Compound, Case, Functional, Remark, "log₁₀ of the reaction probability per gas-surface collision at 300 °C, without blocking by the layer"
decomposition of CH3CH2I* to CH2CH2I* + H* over Ru(0001) in the presence of coadsorbed cyclopentadienyl (Cp) at 1.9 nm⁻², supercell area of 1.59 nm², harmonic transition-state theory on rev-vdW-DF2, "this method missed its lab check on clean surfaces' barriers; any barrier to entering the layer is left out; the saddle is mainly another motion than the bond's breaking; may be too fast, as any rise to the separated fragments isn't counted; a reactant or product has no intact minimum; further bonds break past the saddle", 0.0